DFT results

formula, symmetry, case, theory, result
MoSi2, I4/mmm, Be on Mo's site, r2SCAN, Bader charge on Be 1.47 e; Be magnetic moment 0 Bohr magnetons; V_rel -1.0 Å3; shortest Be-Si interatomic distance 2.58 Å; shortest Be-Mo interatomic distance 3.12 Å
NbB2, P6/mmm, "Be diffusion via vacancies, Nb-site substitutional–vacancy pair, vacancy also on the Nb site", r2SCAN, "net atomic charge of Be from Bader analysis, lowest-energy state 1.64 e; magnetic moment of Be in the lowest-energy state 0 Bohr magnetons; ΔV_rel (ground state) -5.9 Å3; shortest Be-B distance in the lowest-energy state 1.88 Å"